{"formula": "clean p(2×2)-reconstructed Ge(100) surface with buckled dimers", "case": "etch step CF4(g) → CF3 (on 1 Ge) + F (on 1 Ge) (CF4 breaking its C-F bond), surface unit cell of 1.28 nm²", "xc": "rev-vdW-DF2//r2SCAN+rVV10", "remark": "not checked against measurements", "net energy change ΔE from infinitely separated reactants to the lowest-energy product structure found for the same dissociation (whether or not bonded as in the equation) [eV]": -1.39}